| crystal | space group | observed | theory | formation energy [eV/atom] |
|---|---|---|---|---|
| Na2CdGe2S6 | Fdd2 | - | r2SCAN+rVV10 | -0.80 |
| HgF2 (mercuric fluoride) | Pnma | HgF2 (Fm-3m): formation enthalpy -418 kJ/mol, or -1.44 eV/atom (298 K) | PBE | -1.37 |
| LiAlSe2 (lithium aluminum selenide) | Pmc2_1 | - | HSEsol | -1.22 |
| Rb2MoBr6 | I4/mmm | - | r2SCAN+rVV10 | -1.33 |
| ThCl2F2 | C2/m | - | r2SCAN+rVV10 | -3.49 |
| Li5Fe3O8 | P2/m | - | r2SCAN+U | -1.83 |
| Os2WAl | Fm-3m | - | r²SCAN | -0.18 |
| Na3Cu2SbO6 | C2/m | - | r²SCAN | -1.46 |
| CsKPt3Se4 | Fmm2 | - | r2SCAN+rVV10 | -0.77 |
| AgICl4 | C2/c | - | PBE | -0.34 |
| Li2HfV2O5 | C2/m | - | r²SCAN | -2.71 |
| PdAuZn2 | I4/mmm | - | PBE | -0.38 |
| natisite-type lithium titanium silicate | - | - | PBEsol | -2.78 |
| Ba2VH6 | Fm-3m | - | r²SCAN | -0.59 |
| YCo3Ga2 | P6/mmm | - | r²SCAN | -0.31 |
| KLu2F7 | P4/mbm | - | r2SCAN+rVV10 | -4.13 |
| GdPd5Cd4 | P4/m | - | r²SCAN | -0.54 |
| NaLi2AgTa4O12 | Immm | - | r²SCAN | -2.72 |
| LiMg3Mn2H12 | R-3m | - | r²SCAN | -0.18 |
| Cs2TiS4 | C2221 | - | r2SCAN+rVV10 | -1.40 |
| Mg6Sn2Ge | P-3m1 | - | r²SCAN | -0.28 |
| LiCu3S2 | C2/m | - | r2SCAN+rVV10 | -0.50 |
| KPt2IrS6 | C2/m | - | r²SCAN | -0.69 |
| MnFeGaS4 | I-4 | - | r²SCAN | -0.79 |